Mg2Ba2GeSi (P-6m2) was studied in r2SCAN meta-GGA, where its bandgap pressure coefficient α_P equals -21.1 meV/GPa, its theoretical band gap volume deformation potential equals 0.74 eV, its theoretical hydrostatic deformation potential of the lowest direct gap (dE/d ln V) equals -1.56 eV and its K equals 34.8 GPa.
Fe2Ca9N8 (C2/m) was studied in r2SCAN meta-GGA, where its bandgap pressure coefficient α_P equals -3.8 meV/GPa, its theoretical band gap volume deformation potential equals 0.19 eV, its theoretical hydrostatic deformation potential of the lowest direct gap (dE/d ln V) equals -0.03 eV, its relative change in magnetic moment per unit volumetric strain, (dM/M)/(dV/V) equals 0.13 and its K equals 49.8 GPa.
Within r2SCAN+U, Mg4VO5 (I4/m) is found to have a bandgap pressure coefficient α_P of 38.2 meV/GPa, a theoretical band gap volume deformation potential of -6.52 eV, a theoretical hydrostatic deformation potential of the lowest direct gap (dE/d ln V) of -6.55 eV, a relative change in magnetic moment per unit volumetric strain, (dM/M)/(dV/V) of 0.09 and a K of 171 GPa.
Within r2SCAN meta-GGA, CoHfAs (F-43m) is found to have a bandgap pressure coefficient α_P of 5.2 meV/GPa, a theoretical band gap volume deformation potential of -0.88 eV, a theoretical hydrostatic deformation potential of the lowest direct gap (dE/d ln V) of -4.59 eV and a K of 171 GPa.
ReNa3O5 (P3121) was studied in r2SCAN meta-GGA, where its bandgap pressure coefficient α_P equals 14.3 meV/GPa, its theoretical band gap volume deformation potential equals -0.72 eV, its theoretical hydrostatic deformation potential of the lowest direct gap (dE/d ln V) equals -0.76 eV and its K equals 50.3 GPa.
Within r2SCAN meta-GGA, Nb4CaO11 (P6322) is found to have a bandgap pressure coefficient α_P of 16.9 meV/GPa, a theoretical band gap volume deformation potential of -2.97 eV, a theoretical hydrostatic deformation potential of the lowest direct gap (dE/d ln V) of -3.10 eV and a K of 176 GPa.
BaCoSiO4 (P63) was studied in r2SCAN+U, where its bandgap pressure coefficient α_P equals 37.5 meV/GPa, its theoretical band gap volume deformation potential equals -2.86 eV, its theoretical hydrostatic deformation potential of the lowest direct gap (dE/d ln V) equals -2.91 eV, its relative change in magnetic moment per unit volumetric strain, (dM/M)/(dV/V) equals 0.03 and its K equals 76.1 GPa.
Within r2SCAN+rVV10, RuW2Te4 (P1) is found to have a bandgap pressure coefficient α_P of -23.6 meV/GPa, a theoretical band gap volume deformation potential of 1.12 eV, a theoretical hydrostatic deformation potential of the lowest direct gap (dE/d ln V) of 1.27 eV and a K of 47.4 GPa.
ZnCdS2 (P3m1) was studied in r2SCAN meta-GGA, where its bandgap pressure coefficient α_P equals 36.6 meV/GPa, its theoretical band gap volume deformation potential equals -2.42 eV, its theoretical hydrostatic deformation potential of the lowest direct gap (dE/d ln V) equals -2.42 eV and its K equals 66.2 GPa. Experimentally, Cd0.5Zn0.5S (alloy) has a pressure slope of the gap of 53 meV/GPa.
Within r2SCAN+rVV10, C6H20FeN14O8 (P-1) is found to have a bandgap pressure coefficient α_P of -6.3 meV/GPa, a theoretical band gap volume deformation potential of 0.11 eV, a theoretical hydrostatic deformation potential of the lowest direct gap (dE/d ln V) of 0.01 eV, a relative change in magnetic moment per unit volumetric strain, (dM/M)/(dV/V) of -0.07 and a K of 18.1 GPa.
Eu2(C4O4)2(C2O4)·4H2O (P21/c) was studied in r2SCAN+rVV10, where its bandgap pressure coefficient α_P equals 21.4 meV/GPa, its theoretical band gap volume deformation potential equals -0.54 eV, its theoretical hydrostatic deformation potential of the lowest direct gap (dE/d ln V) equals -0.41 eV, its relative change in magnetic moment per unit volumetric strain, (dM/M)/(dV/V) equals 0.17 and its K equals 25.0 GPa.
γ-PbGe4O9 was studied in r2SCAN meta-GGA, where its bandgap pressure coefficient α_P equals 27.6 meV/GPa, its theoretical band gap volume deformation potential equals -3.23 eV and its K equals 117 GPa.